Computed values

RbCs2Ge2Cl7 (C2/m) was studied in r²SCAN+rVV10 shifted to the HSE06 gap, where its refractive index at 589 nm normal to the ab plane equals 2.05, its a-axis refractive index at 589 nm equals 2.09 and its refractive index for 589 nm light polarised parallel to the b-axis equals 2.13.

SrCs2Cl4 (Pbam) was studied in r²SCAN+rVV10 shifted to the HSE06 gap, where its a-axis refractive index at 589 nm equals 1.62, its refractive index for 589 nm light polarised parallel to the b-axis equals 1.61 and its refractive index nc at 589 nm equals 1.62.

InBiTeS2 (P21/m) was studied in r²SCAN+rVV10 shifted to the HSE06 gap, where its n (λ = 589 nm, E at 28° to c) equals 4.02, its refractive index for 589 nm light polarised parallel to the b-axis equals 4.29 and its refractive index n at 22° from [100] (λ = 589 nm) equals 4.87.

Fe2OF3 (Imma) was studied in r²SCAN+U shifted to the HSE06 gap, where its a-axis refractive index at 589 nm equals 2.10, its refractive index for 589 nm light polarised parallel to the b-axis equals 1.78 and its refractive index nc at 589 nm equals 1.96.

PdTeBrCl (P-1) was studied in r²SCAN+rVV10 shifted to the HSE06 gap, where its n (λ = 589 nm, E at 20° to c) equals 3.78, its 589 nm refractive index along an indicatrix axis inclined at 42° to b equals 4.48 and its refractive index n at 39° from [100] (λ = 589 nm) equals 4.72.

Within r²SCAN+rVV10 shifted to the HSE06 gap, VPbNaO4 (P21/m) is found to have a refractive index n at 9° from [100] (λ = 589 nm) of 2.06, a refractive index for 589 nm light polarised parallel to the b-axis of 2.06 and a RI at 589 nm (close to the ab-plane normal) of 2.16.

Within r²SCAN+rVV10 shifted to the HSE06 gap, ZrCu2NaCl8 (P-1) is found to have a n (λ = 589 nm, E at 45° to c) of 1.69, a 589 nm refractive index along an indicatrix axis inclined at 35° to b of 1.92 and a refractive index n at 22° from [100] (λ = 589 nm) of 2.00.

Within r²SCAN shifted to the HSE06 gap, Gd2SnS5 (Pbam) is found to have an a-axis refractive index at 589 nm of 3.36, a refractive index for 589 nm light polarised parallel to the b-axis of 3.30 and a refractive index nc at 589 nm of 3.15.